Computed values

| crystal | space group | system | method | remark | change in rigid work of separation per H atom relative to the pure crystal [eV] | ideal cleavage strength (rigid separation, estimated at the opening where the PBEsol stress peaks) [GPa] | peak traction change Δσ_max/σ_max,0 relative to the pure crystal (estimated at the PBEsol peak opening) [%] |
|---|---|---|---|---|---|---|---|
| elemental iron (Fe) | Im-3m | cleavage along a (100) plane decorated with H interstitials, 3.22 H per nm² or 1 per 4 primitive cells of the plane, neutral cell, cut between atomic planes 1.39 Å apart | RPBE on rescaled PBEsol geometries | not checked against measurements | -0.30 | 30.1 | -0.3 |